DFT results

According to r2SCAN meta-GGA, orthorhombic CaZnZr2N4 in #63 has a shear modulus of 103 GPa, a Young's modulus of elasticity of 255 GPa, a Poisson ratio of 0.24, a density of 5.59 g/cc, a hydrostatic bulk modulus of 164 GPa and a universal elastic anisotropy (AU) of 0.34. According to r2SCAN meta-GGA, Mg5Ag6Zn in Immm has a reflectance at 450 nm of 79 %, a reflectance at 550 nm of 68 %, a reflectance at 633 nm of 59 % and a reflectance at 650 nm of 60 %. According to r2SCAN meta-GGA, tetragonal La3Co2Si2N3 in #139 has a N_5d(EF) of La in states/(eV·La atom) of 0.26, a N_4f(EF) of La in states/(eV·La atom) of 0.045, a N_3d(EF) of Co in states/(eV·Co atom) of 0.75, a N_3p(EF) of Si in states/(eV·Si atom) of 0.16 and a N_2p(EF) of N in states/(eV·N atom) of 0.11. According to r²SCAN+rVV10 shifted to the HSE06 gap, tetragonal RbAg2SbSe4 in #121 has a computed absorption onset relative to the band gap of 1.17 eV, a threshold energy for direct absorption of 10 per micrometer of 2.10 eV, a 589 nm absorption coefficient due to k-conserving transitions of 11 per μm and a η_max of an ideal 0.5 μm thick solar cell (direct transitions only) of 6.9 %.